Relaxed structures from a DFT study of SiH3 adsorbed on Ru(10-15) precovered with 5.9 Si per nm²

They can include metastable forms and reference structures, such as a clean host or a free molecule. Learned potentials proposed many of the starting structures, and made any amorphous part.

A slab (H3Ru80Si9), relaxed in rev-vdW-DF2 with the first 40 atoms held:
92
Lattice="12.5651 0 0 -1.1695 10.7792 0 0 0 22.5" pbc="T T F"
Ru 6.883 0.747 6
Ru 6.591 3.442 6
Ru 6.299 6.136 6
Ru 6.006 8.831 6
Ru 0.308 0.034 6.134
Ru 0.016 2.728 6.134
Ru -0.276 5.423 6.134
Ru -0.569 8.118 6.134
Ru 4.544 1.856 6.804
Ru 4.252 4.551 6.804
Ru 3.96 7.246 6.804
Ru 3.667 9.941 6.804
Ru 10.535 1.143 6.937
Ru 10.242 3.838 6.937
Ru 9.95 6.533 6.937
Ru 9.657 9.227 6.937
Ru 2.498 0.271 7.607
Ru 2.205 2.966 7.607
Ru 1.913 5.661 7.607
Ru 1.621 8.355 7.607
Ru 8.196 2.252 7.741
Ru 7.903 4.947 7.741
Ru 7.611 7.642 7.741
Ru 7.318 10.337 7.741
Ru 0.159 1.381 8.411
Ru -0.134 4.075 8.411
Ru -0.426 6.77 8.411
Ru -0.718 9.465 8.411
Ru 6.149 0.667 8.544
Ru 5.857 3.362 8.544
Ru 5.564 6.057 8.544
Ru 5.272 8.752 8.544
Ru 10.385 2.49 9.214
Ru 10.092 5.185 9.214
Ru 9.8 7.88 9.214
Ru 9.508 10.574 9.214
Ru 3.81 1.777 9.348
Ru 3.518 4.471 9.348
Ru 3.225 7.166 9.348
Ru 2.933 9.861 9.348
Ru 8.306 0.902 9.993
Ru 8.008 3.599 10.009
Ru 7.723 6.292 9.975
Ru 7.424 8.982 10.008
Ru 1.772 0.193 10.185
Ru 1.472 2.886 10.179
Ru 1.185 5.582 10.183
Ru 0.884 8.276 10.18
Ru 5.998 2.02 10.845
Ru 5.122 10.092 10.845
Ru 5.712 4.708 10.858
Ru 5.42 7.406 10.858
Ru 11.971 1.297 10.963
Ru 11.681 3.99 10.96
Ru 11.387 6.688 10.965
Ru 11.093 9.386 10.963
Ru 3.985 0.432 11.577
Ru 9.618 2.407 11.649
Ru 3.675 3.112 11.557
Ru 3.39 5.821 11.563
Ru 3.087 8.53 11.557
Ru 8.74 10.49 11.649
Ru 9.323 5.099 11.652
Ru 9.032 7.799 11.652
Ru 1.547 1.524 12.513
Ru 1.247 4.221 12.512
Ru 0.956 6.923 12.518
Ru 0.666 9.62 12.511
Ru 7.581 0.822 12.602
Ru 7.326 3.499 12.597
Ru 7.056 6.218 12.628
Ru 6.735 8.932 12.596
Ru 11.767 2.636 13.184
Ru 11.474 5.326 13.194
Ru 11.183 8.038 13.193
Ru 10.888 10.727 13.186
Ru 5.294 1.914 13.335
Ru 4.413 10.045 13.334
Ru 4.926 4.573 13.482
Ru 4.625 7.369 13.48
Si 9.846 1.067 13.739
Si 9.567 3.749 13.747
Si 9.307 6.464 13.711
Si 8.978 9.169 13.748
Si 2.706 5.745 13.832
Si 3.337 0.36 13.886
Si 3.005 3.024 13.852
Si 2.415 8.471 13.852
Si 6.242 6.129 14.791
H 5.449 4.547 15.103
H 5.131 7.505 15.102
H 6.795 6.189 16.174

A slab (H3Ru80Si9), relaxed in rev-vdW-DF2 with the first 40 atoms held:
92
Lattice="12.5651 0 0 -1.1695 10.7792 0 0 0 22.5" pbc="T T F"
Ru 6.883 0.747 6
Ru 6.591 3.442 6
Ru 6.299 6.136 6
Ru 6.006 8.831 6
Ru 0.308 0.034 6.134
Ru 0.016 2.728 6.134
Ru -0.276 5.423 6.134
Ru -0.569 8.118 6.134
Ru 4.544 1.856 6.804
Ru 4.252 4.551 6.804
Ru 3.96 7.246 6.804
Ru 3.667 9.941 6.804
Ru 10.535 1.143 6.937
Ru 10.242 3.838 6.937
Ru 9.95 6.533 6.937
Ru 9.657 9.227 6.937
Ru 2.498 0.271 7.607
Ru 2.205 2.966 7.607
Ru 1.913 5.661 7.607
Ru 1.621 8.355 7.607
Ru 8.196 2.252 7.741
Ru 7.903 4.947 7.741
Ru 7.611 7.642 7.741
Ru 7.318 10.337 7.741
Ru 0.159 1.381 8.411
Ru -0.134 4.075 8.411
Ru -0.426 6.77 8.411
Ru -0.718 9.465 8.411
Ru 6.149 0.667 8.544
Ru 5.857 3.362 8.544
Ru 5.564 6.057 8.544
Ru 5.272 8.752 8.544
Ru 10.385 2.49 9.214
Ru 10.092 5.185 9.214
Ru 9.8 7.88 9.214
Ru 9.508 10.574 9.214
Ru 3.81 1.777 9.348
Ru 3.518 4.471 9.348
Ru 3.225 7.166 9.348
Ru 2.933 9.861 9.348
Ru 8.299 0.902 9.989
Ru 8.012 3.596 9.998
Ru 7.721 6.292 9.994
Ru 7.43 8.986 9.995
Ru 1.762 0.198 10.194
Ru 1.472 2.88 10.194
Ru 1.183 5.58 10.193
Ru 0.891 8.278 10.193
Ru 5.994 2.015 10.848
Ru 5.707 4.713 10.844
Ru 5.415 7.402 10.846
Ru 5.121 10.095 10.841
Ru 11.982 1.3 10.976
Ru 11.68 3.987 10.98
Ru 11.383 6.687 10.974
Ru 11.094 9.389 10.981
Ru 3.973 0.429 11.567
Ru 9.607 2.407 11.643
Ru 3.679 3.129 11.568
Ru 9.326 5.108 11.644
Ru 3.39 5.822 11.566
Ru 9.034 7.791 11.644
Ru 3.097 8.515 11.566
Ru 8.731 10.489 11.643
Ru 1.26 4.253 12.502
Ru 0.958 6.92 12.513
Ru 0.682 9.589 12.501
Ru 7.567 0.821 12.597
Ru 1.651 1.543 12.596
Ru 7.287 3.518 12.598
Ru 7.005 6.217 12.6
Ru 6.708 8.903 12.596
Ru 11.472 5.367 13.188
Ru 11.186 7.998 13.188
Ru 11.665 2.693 13.324
Ru 5.004 4.648 13.345
Ru 4.694 7.324 13.35
Ru 4.419 10.006 13.347
Ru 10.801 10.652 13.323
Ru 5.277 1.938 13.363
Si 9.767 1.06 13.697
Si 9.487 3.806 13.734
Si 8.915 9.097 13.737
Si 9.255 6.458 13.761
Si 3.413 0.311 13.884
Si 3.108 3.125 13.886
Si 2.755 5.759 13.879
Si 2.464 8.435 13.879
Si 0.593 1.429 14.684
H 12.064 2.851 14.965
H 11.227 10.586 14.966
H 1.107 1.485 16.084
